bare W(110) surface, tetrakis(dimethylamido)hafnium adsorbed on a full inhibitor layer of 2,2,6,6-tetramethyl-3,5-heptanedione (enol) (bound by Hthd → C11H19O2* + ½ H2; 1.3 per nm²), less one molecule per cell,, cell footprint 1.48 nm², gas pressure set to 10 Pa by transition-state theory on rev-vdW-DF2//r2SCAN+rVV10 (remark: not checked against measurements; with estimated vibrations) => log10 of the equilibrium site occupancy (fraction of sites) by the intact molecule at 250 °C, neglecting reactions 0.0
amorphous HfO2 with 6.7 OH/nm², HfCl4 adsorbed on a full inhibitor layer of hexanethiol (bound by HexSH + OH* → C6H13S* + H2O; 4.2 per nm²), cell footprint 1.19 nm², gas pressure set to 10 Pa by transition-state theory on optB88-vdW//r2SCAN+rVV10 (remark: not checked against measurements; one patch of a glass that a learned potential made; the adsorbed precursor has a lower state, perhaps behind a barrier; with estimated vibrations) => log10 of the equilibrium site occupancy (fraction of sites) by the intact molecule at 250 °C, neglecting reactions -8.0
α-cristobalite SiO2(101) with 4.9 Si-H per nm², HfCl4 adsorbed, 1.63 nm² cell, gas at 10 Pa by transition-state theory on optB88-vdW//r2SCAN+rVV10 (remark: not checked against measurements) => log10 of the equilibrium site occupancy (fraction of sites) by the intact molecule at 250 °C, neglecting reactions -8.2
OH- and NH-terminated β-Si3N4(0001) (6.0 OH/nm², 6.0 NH/nm²), bis(ethylcyclopentadienyl)ruthenium adsorbed on a full inhibitor layer of bis(dimethylamino)dimethylsilane (bound by SiMe2(NMe2)2 + H* → SiC4H12N* + C2H7N; 2.0 per nm²), less one molecule per cell,, cell footprint 1.50 nm², gas pressure set to 10 Pa by transition-state theory on rev-vdW-DF2//r2SCAN+rVV10 (remark: not checked against measurements; the slab has a lower form; with estimated vibrations) => log10 of the equilibrium site occupancy (fraction of sites) by the intact molecule at 250 °C, neglecting reactions -5.0
bare Ru(0001), H2O adsorbed on a full inhibitor layer of HCOOH (bound by HCOOH → CHO2* + ½ H2; 7.6 per nm²), 1.57 nm² cell, gas at 10 Pa by transition-state theory on optB88-vdW//r2SCAN+rVV10 (remark: r2SCAN+rVV10 missed its lab check on layers' densities and losses) => log10 of the equilibrium site occupancy (fraction of sites) by the intact molecule at 250 °C, neglecting reactions -5.6
amorphous Al2O3 with 7.2 OH/nm², ethanol adsorbed, cell footprint 1.11 nm², gas pressure set to 10 Pa by transition-state theory on ωB97M-V//r2SCAN+rVV10 (remark: not checked against measurements; one patch of a glass that a learned potential made; the slab has a lower form) => log10 of the equilibrium site occupancy (fraction of sites) by the intact molecule at 250 °C, neglecting reactions -2.4
bare TiN(100), bis(ethylcyclopentadienyl)ruthenium adsorbed on a full inhibitor layer of ethanol (bound by EtOH → C2H5O* + ½ H2; 6.7 per nm²), less one molecule per cell,, 1.78 nm² cell, gas at 10 Pa by transition-state theory on r2SCAN+rVV10 (remark: not checked against measurements; its electronic state is in doubt; with estimated vibrations) => log10 of the equilibrium site occupancy (fraction of sites) by the intact molecule at 250 °C, neglecting reactions -8.1
bare Cu(111) surface, TaCl5 adsorbed on a full inhibitor layer of butanethiol (bound by BuSH → C4H9S* + ½ H2; 6.1 per nm²), less one molecule per cell,, cell footprint 1.48 nm², gas pressure set to 10 Pa by transition-state theory on r2SCAN+rVV10 (remark: not checked against measurements; with estimated vibrations) => log10 of the equilibrium site occupancy (fraction of sites) by the intact molecule at 400 °C, neglecting reactions -8.1